Simulation summary

Compound, Space group, Case, Theory, Theoretical widest gap near the Fermi level [eV], Theoretical gap between filled and empty levels [eV]
AlInO3, "R32, No. 155", "Sn(In), 12.5% Sn", GGA-PBEsol, 2.336, 0.000